Calculated properties

Calculations on Al(CH3CH(CH2)CH3)3 adsorbed on Al-terminated RuAl(100) precovered with 14.9 Al per nm² (surface cell area 1.61 nm²) with rev-vdW-DF2 (remark: an adsorbed state may be short-lived; the layer is metastable) yield a sum of net atomic Bader charges over the adsorbate of -0.27 e, a work-function difference between the surface with and without the adsorbate of 0.06 eV and a highest unscaled harmonic adsorbate frequency ω_max of 3001 cm^-1.

Calculations on the reaction SiN(CH3)2* + H* → HN(CH3)2* + Si* on Si-terminated NiSi2(111) with r2SCAN+rVV10//rev-vdW-DF2 (remark: the same calculation in rev-vdW-DF2 missed its lab check; the saddle is only one stage's, and another may be higher; DFT didn't follow the whole path) yield an activation barrier from reactants adsorbed at infinite separation of 1.06 eV.

Calculations on the AlHI + H⁺ + 2e⁻ channel in the electron ionization of gas-phase AlH₂I with CCSD(T)//ωB97X-D3(BJ) (remark: not checked against measurements) yield a thermodynamic threshold (T = 0 K) of 17.10 eV.

Calculations on the reaction Ru(tmm)(CO)3 → Ru(tmm)(CO)2* + CO (Ru(tmm)(CO)3 = tricarbonyl(trimethylenemethane)ruthenium) at a full inhibitor layer of methanesulfonic acid (bound by MeSO3H + NH2* → CH3SO3* + NH3; 3.4 per nm²), less one molecule per cell, on amorphous Si₃N₄ with surface densities of 4.3 NH₂ and 4.3 NH per nm² (1.16 nm² supercell, gas pressure 10 Pa) with transition-state theory on optB88-vdW//r2SCAN+rVV10 (remark: not checked against measurements; an unconfirmed saddle; its edge-sharing tetrahedra may be unusually reactive; one patch of a glass that a learned potential made; the slab has a lower form; with estimated vibrations) yield a log10 of the site-normalised net rate (s⁻¹) at 150 °C, parallel reactions not considered of -13.2, a log10 of the site-normalised net rate (s⁻¹) at 250 °C, parallel reactions not considered of -10.7 and a log10 of the site-normalised net rate (s⁻¹) at 350 °C, parallel reactions not considered of -9.0.

Calculations on Mo(321) with adsorbed HCl with optB88-vdW//rev-vdW-DF2 (remark: the same calculation in rev-vdW-DF2 missed its lab check; some starts fell apart, so it may be short-lived) yield a ΔE_ads (negative for stable adsorption) of -0.41 eV.

Calculations on the aqueous wet-etch step in which two HF together break the Si-O bond of the SiO₂ model Si(OSiH₃)₂F-OSiH₃ (3 extra explicit H2O, [preassociated etchant] = 1 M, associative mechanism) with B3LYP-D4/C-PCM (remark: this method missed its lab check) yield a Gibbs free energy increase at 25 °C between the two points that define the ωB97M-V barrier of 67.3 kJ mol⁻¹.

Calculations on the gas-phase reaction PEt3 → PHEt2 + C2H4 with ωB97M-V//PBE0-D3(BJ) (remark: not checked against measurements) yield a Δ‡H at 298 K (one step) of 311.2 kJ mol⁻¹, a Δ‡G (one step, 298 K, 1 bar) of 308 kJ mol⁻¹, a Δ‡G (one step, 500 K, 1 bar) of 307 kJ mol⁻¹ and a Δ‡G (one step, 700 K, 1 bar) of 305 kJ mol⁻¹.

With r2SCAN+rVV10, we obtain for wurtzite AlN with In on 8.33% of the cation sites ((0001) film at 0% biaxial strain, one quasi-random Al44In4N48 cell, uniform polarization reversal through the layered hexagonal structure) (remark: not checked against measurements) a ferroelectric switching barrier of 473.1 meV per formula unit, an energy of the switched state referenced to the as-built state, dopants staying on the same sites of 0.1 meV per formula unit and a switched charge density along c divided by two (P_s) of 132.5 μC/cm2.

With optB88-vdW//r2SCAN+rVV10, we obtain for the reaction O-[C4H12NSi]* + AlMe3 → O-AlMe2* + [C4H12NSi]Me (AlMe3 = trimethylaluminium) at a full inhibitor layer of bis(dimethylamino)dimethylsilane (bound by SiMe2(NMe2)2 + H* → SiC4H12N* + C2H7N; 1.8 per nm²) on amorphous Al2O3 with 7.2 OH per nm² (1.11 nm² cell) (remark: not checked against measurements; from a constrained structure, not a true saddle; one patch of a glass that a learned potential made; the slab has a lower form) a TS energy relative to separated reactants of 0.30 eV and an E_a from the adsorbed state of 2.00 eV.

With transition-state theory on HSE06-D3(BJ)//r2SCAN+rVV10, we obtain for the reaction O-H* + Si2Cl6 → O-Si(SiCl3)Cl2* + HCl at a full inhibitor layer of (dimethylamino)trimethylsilane (bound by SiMe3(NMe2) + H* → SiC3H9* + C2H7N; 2.8 per nm²), less one molecule per cell, on a-SiO₂ with a surface OH coverage of 4.1 per nm² (1.45 nm² supercell, gas pressure 10 Pa) (remark: not checked against measurements; one patch of a glass that a learned potential made; the slab has a lower form; with estimated vibrations) an activation energy for reaction out of the adsorbed state from the Arrhenius equation at 400 °C of 1.23 eV, a log10 of the surface reaction rate constant relative to the adsorbed state, k in s⁻¹, T = 400 °C of 2.5, a log10 of the back-reaction rate constant in s⁻¹ at 400 °C of 4.7 and a log10 of the reaction probability per impingement at T = 400 °C of -10.3.

With harmonic transition-state theory on optB88-vdW//rev-vdW-DF2, we obtain for HI* + O* → OH* + I* on TaSi₂ (101̄2), Si-terminated surface (remark: the same calculation in rev-vdW-DF2 missed its lab check on barriers; the surface itself rearranges) a log10(k_f/s⁻¹) at 200 °C, per site at unit coverages of 11.6, a log10(k_f/s⁻¹) at 300 °C, per site at unit coverages of 11.7, a log10(k_f/s⁻¹) at 400 °C, per site at unit coverages of 11.8 and a base-10 logarithm of the per-site reverse rate constant in s⁻¹ at 300 °C and unit coverages of 6.8.

With r2SCAN+rVV10, we obtain for O₃ adsorbed on the bare (111) facet of Rh (coverage 1.01 × 10¹⁴ cm⁻², molecular state) (remark: this method missed its lab check; at best metastable, as a reacted form is lower in r2SCAN+rVV10) a binding energy to the surface (negative if bound) of -3.17 eV.

With optB88-vdW//rev-vdW-DF2, we obtain for the reaction 3/2 Mo(s) + MoCl5(g) → 5/2 MoCl2(s) (remark: this method missed its lab check, putting depositions too far uphill) an E_elec(products) − E_elec(reactants) of -3.35 eV, a Gibbs free energy change at 200 °C for gaseous reactants and products each at 1 bar of -2.12 eV, a Gibbs free energy change at 300 °C for gaseous reactants and products each at 1 bar of -1.88 eV and a Gibbs free energy change at 400 °C for gaseous reactants and products each at 1 bar of -1.64 eV.

With r2SCAN + T-matrix, we obtain for chromium substituting for carbon (Cr_C) in 4H-SiC (4H, C(k) site, q = +1, 3 unpaired electrons, off-center Cr resembling an interstitial-vacancy pair) (remark: not checked against measurements; the defect's scattering is probably a little low; a weak resonance can come from the cell's size; leaves out scattering by the defect's spin or reorientation) a resonance frequency for phonon scattering of 4.4 THz.

With ωB97M-V//ωB97X-D3(BJ), we obtain for the gas-phase reaction TaOCl₂⁻ → TaOCl⁻ + Cl (remark: not checked against measurements) an E_diss at 0 K of 5.31 eV.

With PBEsol on HSE06 geometries, we obtain for the vacancy–hydrogen complex (V_Ga–Hᵢ) in ZB GaAs (charge -1, spin 1/2, about Cs symmetry, nucleus: H with 1 As at 1.51 Å, part of the defect, 2.86 Å from the atom with the most spin) (remark: probably depends on the cell's size) an isotropic hyperfine constant a of the ¹H nucleus of -0.45 MHz, an axial component b of the ¹H hyperfine tensor (with A∥ = a + 2b) of -0.93 MHz and an integrated spin magnetization in the atom's Voronoi volume of 0.012 electrons.

Calculations on the reaction HfCl4 → HfCl3* + Cl* at a full inhibitor layer of CF3COOH (bound by CF3COOH → C2O2F3* + ½ H2; 6.1 per nm²), less one molecule per cell, on bare Cu(111) (1.48 nm² cell, gas at 10 Pa) with transition-state theory on r2SCAN+rVV10 (remark: not checked against measurements; from a constrained structure, not a true saddle; the inhibitors move aside, over an unknown barrier; the top may be a constrained point on the way into the layer; with estimated vibrations) yield an activation energy for reaction out of the adsorbed state from the Arrhenius equation at 250 °C of 0.34 eV, a log10 of the prefactor of the reaction from the adsorbed state in s⁻¹ at 250 °C of 14.0, a log10 of the surface reaction rate constant relative to the adsorbed state, k in s⁻¹, T = 250 °C of 10.7, a log10 of the back-reaction rate constant in s⁻¹ at 250 °C of 2.0 and a log10 of the forward rate per site in s⁻¹ at 250 °C, ignoring the reverse reaction of 3.8.

Calculations on hafnium substituting for barium (Hf_Ba) in rhombohedral BaTiO₃ with r2SCAN with HSE06 band edges (remark: a further charge may be stable) yield a highest stable charge q of 2 e and a lower end of the stable charge-state range of 0.00 e.

With r2SCAN+rVV10//rev-vdW-DF2, we obtain for atomic H adsorbed on Ru(0001) precovered with 11.8 F per nm² (1.02 nm² cell) (remark: the same calculation in rev-vdW-DF2 missed its lab check on clean surfaces) a formation energy with H₂(g) as the reference state of 0.13 eV and an E_ads − E_ads(clean surface), positive if weaker of 0.86 eV.

Calculations on an O atom (bonded to 2 In and 2 Zn at 1.91 to 2.49 Å) in amorphous InGaZnO₄ with a low mass density of 5.53 g cm⁻³ (defect-free, melt-quenched sample 7) with DFT-r2SCAN (remark: such values missed their lab check; a learned potential made the glass) yield a ¹⁷O QCC (C_Q) of 2.98 MHz and an EFG asymmetry parameter η of 0.31.

Calculations on Ruddlesden-Popper Ba2ZrO4 ((001) film at +2% biaxial strain, space group P42/ncm) with HSE06 on r2SCAN+rVV10 geometries (remark: not checked against measurements) yield a theoretical band gap of 4.50 eV.

Calculations on a W atom (bonded to 1 O at 2.09 Å and 10 W at 2.73 to 3.23 Å; bonded to the added O; 3.1 Å into the electrode from the electrode's outer plane that the polarization points towards) at interstitial O (3.0 Å into the electrode from the electrode's outer plane that the polarization points towards) in a stack of W(001)/Hf₀.₅Zr₀.₅O₂ (orthorhombic)/W(001) + 6.0 O/nm² with LAK ΔSCF on r2SCAN geometries (remark: atoms' shifts narrowly missed their lab check; one small model of the interface; the stack has a lower, rebuilt form) yield a W 4f7/2 XPS peak position in binding energy (E_F = 0, calibrated to one measured peak) of 31.39 eV and a W 4f core-level shift relative to the mean binding energy inside the defect-free electrode of 0.35 eV.

With DFT (LDA), we obtain for Pca2₁ Hf₀.₅Zr₀.₅O₂ with 6.25% Gd on cation sites, compensated by vacancies on 1.56% of O sites ((001) film, +1% epitaxial strain, one Hf₁₅Zr₁₅Gd₂O₆₃ SQS supercell) (remark: not checked against measurements) an average low-frequency dielectric constant at constant strain of 23.8, a low-frequency dielectric constant along the growth direction at constant strain of 24.8, a mean optical dielectric constant of 5.26, an ε_11^S (static, a = long axis) of 20.8, a constant-strain static dielectric constant, b-axis component of 25.9 and a static dielectric constant along the polar c axis at fixed strain of 24.8.

With r2SCAN + Landauer transport, we obtain for the asymmetric 38.8° grain boundary (-8 -11 10)/(16 -5 -2) (Σ95) in L12 Al3Sc (remark: this method missed its lab check on pure metals' clean boundaries) an area-normalized resistance of 1.92 fΩ m², an average reflection probability R for electrons incident from the (8̄ 1̄1 10) grain of 50.7 %, an average reflection probability R for electrons incident from the (16 5̄ 2̄) grain of 53.2 % and an area-normalised Landauer conductance, G/A of 0.2707 ×10¹⁵ S/m².